Simulation summary

At the r²SCAN level, the (100) facet of Pb$_3$O$_4$ (Pbam) (13.6 Å thick film) shows an ionization potential of 6.3 eV.

According to HISS, the (010) surface of MgZnTe2 (Pna21) (8.9 Å film) has an ionization potential of 6.4 eV.

According to HSE06, a neutral S vacancy (next to 1 Hf and 2 Zr) in a sheet of HfZr2S3Se3 (27-atom cell) has an ionization potential of 4.9 eV.

According to PBEsol, the (11$\bar{2}$0) facet of Pb$_2$SnSTe$_2$ (P3m1) (6.6 Å thick film) has an ionization potential of 4.5 eV.